Crystal & Symmetry & System & expt. & Method & Result \\
\hline
HgGeSe3 & #21 & - & - & r²SCAN+rVV10 & electron density-of-states effective mass 0.14 m_e; lightest principal electron mass 0.12 m_e; largest principal value of the conduction-band effective mass tensor 0.19 m_e; energy of the next band above the CBM at the same k-point, relative to the CBM 1.12 eV; valence-band DOS effective mass 1.78 m_e; minimum eigenvalue of the hole effective-mass tensor 0.47 m_e \\
BaLaIn2 & Pmmn & - & - & GGA-PBE & formation energy per atom -0.42 eV/atom \\
Nb-Tc-Pd compound Nb4Tc3Pd & #229 & - & - & r²SCAN+rVV10 & ρ_calc 9.99 g/cm^3; decomposition energy (negative if stable) 125 meV/atom; E_coh 6.72 eV/atom; D(EF) 0.81 per eV per atom \\
CsBSe2 & #174 & - & - & r²SCAN+rVV10 & formation energy per atom -0.74 eV/atom \\
Fr4CdP2 & R-3m & start: r²SCAN & - & G₀W₀@r²SCAN & minimum over k of Ec(k) − Ev(k) in r2SCAN-based G0W0 1.44 eV; offset of the smallest direct gap above the band gap in G0W0 starting from r2SCAN 0.34 eV \\
Ag-Al compound AgAl4 & #194 & wavelength: 633, thickness: 10 & - & r²SCAN+rVV10 & minimum plasma frequency over polarization directions 7.63 eV; reflectivity at 633 nm 84 %; Q_LSP (−ε′/ε″) at 633 nm 1.31; CIELAB lightness 94; CIELAB red–green component -1; CIELAB b* -1 \\
titanium vanadium gallium carbide (TiVGaC) & #187 & - & - & GGA-PBEsol & line resistivity at 8 nm linewidth and 300 K (square cross-section) 49.3 uOhm cm \\
sodium calcium vanadium oxide (NaCaVO4) & #63 & - & - & r²SCAN & formation energy per atom -2.84 eV/atom \\
Zr-Mo-Al compound Zr2Mo3Al & #194 & - & - & linear response in r²SCAN & electron-phonon coupling constant λ 0.56 \\
magnesium germanium nitride & #26 & - & - & r²SCAN & effective hole mass mh* along the direction of largest mass 21.97 m_e; splitting between the top two valence bands at the VBM 0.07 eV; smallest splitting between the lowest and next conduction bands near the conduction band minimum 1.80 eV; smallest energy separation to the next band among states near the valence band maximum 0.00 eV \\
AgInGeSe4 & #82 & - & - & r²SCAN+rVV10 & mean atomic volume 27.3 A^3/atom \\
neodymium cobaltite & #167 & - & NdCoO3 (perovskite, Pnma): density 7.738 g/cm³ (from unit-cell volume) & r²SCAN & ρ_calc 7.81 g/cm^3 \\